Calculated properties

[optB88-vdW] Ag3VTe4 (space group Pmn21), substitutional I impurity at the Te site (site 3 of 3), 1 in 16: calculated HOMO-LUMO energy gap ΔE_HL = 0.000 eV
[r²SCAN] RhSbO4 (space group P21/c), substitutional Ti impurity at the Sb site, 25% Ti: calculated HOMO-LUMO energy gap ΔE_HL = 0.000 eV
[GGA-PBEsol] ZrGe2N4 (space group R3m), Sb substituting for Ge (3-fold site), 1 in 8: calculated HOMO-LUMO energy gap ΔE_HL = 0.000 eV
[revTPSS] MgHgSn2As4 (space group I-4), substitutional Pb impurity at the Sn site (site 1 of 2), 1 in 8: calculated HOMO-LUMO energy gap ΔE_HL = 0.000 eV
[DFT-LDA] Al8N7P (space group Cm), neutral N vacancy (site 1 of 7), 32-atom cell: calculated HOMO-LUMO energy gap ΔE_HL = 0.000 eV
[HSE] In2Ga3PSb4 (space group Cm), substitutional Se impurity at the Sb site (next to 1 Ga and 3 In), 1 in 12: calculated HOMO-LUMO energy gap ΔE_HL = 0.000 eV
[r²SCAN] In6NP4As (space group P3m1): calculated HOMO-LUMO energy gap ΔE_HL = 0.000 eV
[N12] Ga7BAs4Sb4 (space group P1), substitutional Sn impurity at the As site (site 1 of 4), 1 in 8: calculated HOMO-LUMO energy gap ΔE_HL = 0.000 eV